Calculated properties

We ran HSE06 on r2SCAN geometries on an O atom (bonded to 1 In and 3 Zn; 3.39 Å from the defect) at an O vacancy holding one H (charge +1; as H on metal; the missing O was bonded to 1 In, 1 Ga and 2 Zn; nearest metals Zn at 2.0 Å, Zn at 2.0 Å, In at 2.5 Å, Ga at 2.9 Å and Ga at 3.2 Å) in amorphous In-Ga-Zn-O (In:Ga:Zn = 3:1:2) (remark: such values missed their lab check; a learned potential made the glass) and found that its quadrupole coupling C_Q of ¹⁷O is 2.33 MHz.

We ran rev-vdW-DF2//r2SCAN+rVV10 on AlCl3 adsorbed on a full inhibitor layer of (dimethylamino)trimethylsilane (bound by SiMe3(NMe2) → SiC5H14N* + ½ H2; 2.0 per nm²), less one molecule per cell, on bare (110) face of tungsten (1.48 nm² surface unit cell) (remark: not checked against measurements) and found that its molecular adsorption energy (negative if bound) is -2.86 eV.

We ran r2SCAN on tungsten atom replacing iridium at the Σ3 [1-10](111) symmetric tilt grain boundary in IrAl of CsCl type (one impurity atom per 0.62 nm²) (remark: not checked against measurements; the fracture surfaces are metastable) and found that its Rice-Wang change in the work of separation per solute atom (negative if embrittling) (solute at its most stable site on either fracture surface) is -1.18 eV, its change in the work of separation per area (solute at its most stable site on either fracture surface) is -0.30 J/m² and its free-surface segregation energy from a substitutional site in bulk IrAl (negative if bound) (solute at its most stable site on either fracture surface) is -0.81 eV.

When an O atom (neighbours Ga at 1.85 Å (which has 3 O), Ga at 1.85 Å (4 O), Zn at 2.05 Å (4 O); 2.96 Å from the defect) at an O vacancy (charge +1; the missing O was bonded to 2 Ga and 2 Zn; nearest metals Ga at 1.8 Å, Zn at 1.9 Å, Ga at 2.4 Å, Zn at 2.4 Å and Ga at 3.5 Å) in amorphous In-Ga-Zn-O (In:Ga:Zn = 1:3:6) is calculated with LAK on r2SCAN geometries (remark: not checked against measurements; a learned potential made the glass; this form is never the stable one in HSE06), the isotropic ¹⁷O hyperfine coupling is -56.3 MHz, the principal ¹⁷O hyperfine value (smallest in size) is -44.5 MHz, the principal ¹⁷O hyperfine value (middle in size) is -44.9 MHz and the principal ¹⁷O hyperfine value (largest in size) is -79.7 MHz.

We ran r2SCAN on an O atom (bonded to 1 In, 1 Ga and 1 Zn; 3.98 Å from the defect) at interstitial H (charge -1; as H on metal; nearest metals Zn at 1.7 Å, Zn at 1.7 Å, Ga at 2.2 Å, In at 2.8 Å and In at 3.0 Å) in amorphous InGaZnO4 (remark: not checked against measurements; a learned potential made the glass; usually not the lowest form at this charge; without the cell's charged background, about 0.2 eV higher per unit of positive charge; with the core hole its sign may differ) and found that its initial-state O 1s binding-energy shift (relative to its element's mean in the defect-free film) is -0.27 eV and its initial-state O 1s binding-energy shift (relative to the same atom without the defect) is -0.05 eV.

We ran RPBE on rescaled r2SCAN geometries on a free-standing 0.8 nm diameter [100] nanowire of Mo2N (I41/amd) (18 atoms per repeat, as Mo12N6, 300 K, current along the wire) (remark: not checked against measurements; partly reconstructed from the ideal cut) and found that its ballistic conductance is 4.32 G₀, its ballistic conductance per cross-sectional area is 0.652 ×10¹⁵ S/m², its ratio to the bulk's ballistic conductance per area is 0.706 and its ratio to the bulk's conductivity (at the same constant relaxation time) is 0.801.

When vacancies created by randomly removing C atoms in TiC (titanium carbide) (Fm-3m) (concentration 12% on the carbon sublattice, 5.8 per 100 sites overall, frozen ions, orientationally averaged) is calculated with r2SCAN + Kubo-Greenwood on PBEsol geometries (remark: not checked against measurements), the residual resistivity is 208 μΩ cm and the residual resistivity per defect concentration is 36 μΩ cm per % of sites.

We ran r2SCAN+rVV10//rev-vdW-DF2 on the reaction Ti(CH3CH(CH3)O)(NH)* → Ti(NH)* + CH3CH(CH3)O* on N/Ti-terminated TiN(100) (remark: this method puts whole depositions too far uphill) and found that its reaction energy (each species adsorbed separately) is 1.70 eV.

When F on C's site next to Ge on Si's site in 4H-SiC (P63mc) (4H polytype, charge +3, Cs symmetry, atom: the defect's F, with 3 Si as neighbours) is calculated with r2SCAN, the single-atom (Einstein) wavenumber (stiffest axis, with all other atoms held) is 279 cm-1, the single-atom (Einstein) wavenumber (middle axis, with all other atoms held) is 241 cm-1 and the single-atom (Einstein) wavenumber (softest axis, with all other atoms held) is 203 cm-1.

We ran r2SCAN+rVV10//rev-vdW-DF2 on I(ads) on MoSi<sub>2</sub>(112) (tetragonal, Si termination, Si precoverage 7.3 nm⁻²) (1.24 nm² surface supercell) (remark: the same calculation in rev-vdW-DF2 missed its lab check on clean surfaces; the surface itself rearranges; the layer rearranges into a lower form than its reference; the search may have missed a lower arrangement of the layer) and found that its adsorption energy (negative if bound) is -2.73 eV and its change in adsorption energy from the clean surface (positive if weaker) is 0.07 eV.

We ran r2SCAN on the C–F complex (C<sub>O</sub>–F<sub>O</sub>) in beta-gallium oxide (charge +1, on the O site with 3 Ga at 1.84 to 1.94 Å, atom: C with 1 O at 1.62 Å and 3 Ga at 1.93 to 1.95 Å, part of the defect) and found that its Bader charge of C (ground state) is -0.77 e.

When the gas-phase reaction Be(NEtMe)2 → BeH(NEtMe) + MeN=CHMe is calculated with ωB97M-V//PBE0-D3(BJ) (remark: not checked against measurements; the saddle lies below the separated products), the activation enthalpy at 298 K (one step) is 156.4 kJ/mol, the Gibbs energy of activation at 298 K and 1 bar (one step) is 158 kJ/mol, the Gibbs energy of activation at 500 K and 1 bar (one step) is 158 kJ/mol and the Gibbs energy of activation at 700 K and 1 bar (one step) is 159 kJ/mol.

We ran scalar-relativistic CCSD(T) on an isolated pair of neutral Co and Nb atoms (lowest electronic state found, relative to the separate atoms) (remark: not checked against measurements; less sure, as one determinant describes the pair poorly) and found that its interaction energy (1.2 Å apart) is 32.68 eV, its interaction energy (1.3 Å apart) is 17.73 eV, its interaction energy (1.5 Å apart) is 3.663 eV, its interaction energy (1.6 Å apart) is 0.406 eV, its interaction energy (1.8 Å apart) is -1.091 eV and its interaction energy (2 Å apart) is -1.940 eV.

When the vapor-phase reaction of (acetylacetonato)(1,5-cyclooctadiene)iridium with SiH<sub>4</sub> yielding IrH(SiH<sub>3</sub>)(acac)(cod) (acac: acetylacetonate, cod: 1,5-cyclooctadiene) is calculated with r2SCAN-D4//ωB97X-D3(BJ) (remark: the same calculation in ωB97M-V missed its lab check on activation energies), the activation enthalpy at 298 K (from separated reactants, singlet path) is 21.8 kJ/mol.

When Cr<sub>2</sub>B (dichromium boride) (I4/mcm) (r2SCAN-optimized geometry) is calculated with r2SCAN (remark: the lattice has imaginary phonons at 295 K in one or more functionals), the mean Fermi velocity is 3.26 ×10⁵ m/s.

We ran LAK on an O vacancy in a stack of amorphous Al2O3 between TaN(001) electrodes with 4.8 more O per nm² (9.5 Å from the electrode's outer plane at interface 1, in the amorphous Al2O3, at a site bonded to 2 Al, 8.0×10¹³ per cm²) (remark: one site in one model; includes a wider rearrangement of the stack; not checked against measurements) and found that its formation energy at the electrode's Fermi level (against O2 molecules) is 6.07 eV, its scavenging energy to move this site's O into the electrode (negative if favourable) (between the electrode's inner atoms) is 4.61 eV and its energy to move this site's O to the nearer interface (negative if favourable) is 3.11 eV.

When an O atom (neighbours Ga at 1.87 Å (which has 4 O), In at 2.13 Å (4 O), In at 2.16 Å (5 O); 2.76 Å from the defect) at an O vacancy (charge 0; the missing O was bonded to 1 In, 1 Ga and 2 Zn; nearest metals Ga at 1.7 Å, Zn at 1.9 Å, Zn at 2.0 Å, In at 2.9 Å and Ga at 3.2 Å) in amorphous In-Ga-Zn-O (In:Ga:Zn = 4:2:3) (broadening = 1 eV, energy calibrated to expt. ZnO peak) is calculated with r2SCAN with a full core hole (remark: such values missed their lab check; a learned potential made the glass), the onset of the O K-edge absorption (where the cross-section reaches 0.25 Mb) is 531.23 eV, the centroid of the O K-edge absorption (over 528 to 548 eV) is 538.55 eV, the peak energy of the O K-edge absorption (1st of 3 peaks) is 533.4 eV, the peak energy of the O K-edge absorption (2nd of 3 peaks) is 536.7 eV and the peak energy of the O K-edge absorption (3rd of 3 peaks) is 539.3 eV.

When a Ga atom (neighbours O at 1.84, 1.93, 1.93, 1.94 and 2.15 Å; nearest metal Ga at 2.87 Å; 2.54 Å from the defect) at interstitial H (charge 0; as H on metal; nearest metals Zn at 1.8 Å, Zn at 2.3 Å, Ga at 2.5 Å, Ga at 2.9 Å and Ga at 3.1 Å) in amorphous oxide of Ga and Zn in the atomic ratio 5:1 is calculated with r2SCAN (remark: a learned potential made the glass; this method's Ga and In couplings were 30 to 70% too small in two measured radicals; the isotropic part lacks core polarization; this form is never the stable one in HSE06), the isotropic ⁶⁹Ga hyperfine coupling is -26.8 MHz, the principal ⁶⁹Ga hyperfine value (smallest in size) is -26.0 MHz, the principal ⁶⁹Ga hyperfine value (middle in size) is -26.8 MHz and the principal ⁶⁹Ga hyperfine value (largest in size) is -27.6 MHz.

We ran ωB97M-V/SMD//B3LYP-D4 on the first activated complex in the rupture of the Si–N bond of Si(NH<sub>2</sub>)<sub>2</sub>F–NHSiH<sub>3</sub> (a cluster mimicking silicon nitride) by OH⁻ in aqueous medium (3 further explicit waters, etchant at 1 mol/L, associative path; at this point: Si-O forms) and found that its Si-N Wiberg bond order (bond to the leaving group) is 0.77, its intrinsic atomic orbital charge on the central Si is 1.83 e, its intrinsic atomic orbital charge on the leaving N is -1.20 e and its Si-O Wiberg bond order (forming bond) is 0.11.

We ran BEEF-vdW on rescaled rev-vdW-DF2 geometries on a single Cl-for-Ni substitution 0.5 Å under the mixed Ni–Si termination of NiSi(111) (b < a < c setting, Cl relaxes off-site) (remark: the same calculation in rev-vdW-DF2 missed its lab check on pure metals; metastable, as the impurity lies lower away from the site) and found that its substitution energy (Cl taken from gaseous HCl minus ½ H2, Ni returned to ferromagnetic solid Ni) is 0.60 eV.

When perovskite SrTiO3 ((111) film at -0.5% biaxial strain, space group P-1) is calculated with r2SCAN+rVV10 (remark: not checked against measurements; its symmetry isn't settled), the mean bond length of Sr is 2.735 Å, the shortest bond of Sr is 2.623 Å, the effective coordination number of Sr is 11.6, the largest displacement of Sr from its ideal site is 0.00 Å, the mean bond length of Ti is 1.948 Å and the shortest bond of Ti is 1.946 Å.

When gaseous FeH(CO)3 (name: tricarbonylhydridoiron) is calculated with ωB97M-V//ωB97X-D3(BJ) (remark: a ground state's spin is unsure), the Fe 3d share of the extra electron's orbital in the relaxed anion is 42 %, the C 2p share of the extra electron's orbital in the relaxed anion is 26 %, the O 2p share of the extra electron's orbital in the relaxed anion is 17 %, the H 1s share of the extra electron's orbital in the relaxed anion is 8 % and the root-mean-square radius of the extra electron's orbital in the relaxed anion is 1.8 Å.

We ran HSE06-D3//r2SCAN+rVV10 on H<sub>2</sub>S on clean monoclinic HfO<sub>2</sub>(-111) (not dissociated, surface concentration 0.76E14 cm-2) (remark: not checked against measurements; at best metastable, as a reacted form is lower in r2SCAN+rVV10) and found that its adsorption energy (negative if bound) is -0.94 eV.

We ran TASK on r2SCAN geometries on GaN:S (P6₃mc) with [S] = 6.1×10²⁰ cm⁻³ (1.39% of N sites) (neutral dopants arranged periodically, fixed undoped r2SCAN cell, without spin-orbit interaction) (remark: the same calculation in HSE06 missed its lab check) and found that its Fermi level above the valence band edge is 3.922 eV, its rise of the absorption edge is 1.066 eV, its optical effective mass of the electrons is 0.365 m_e and its unscreened plasma energy is 1.52 eV.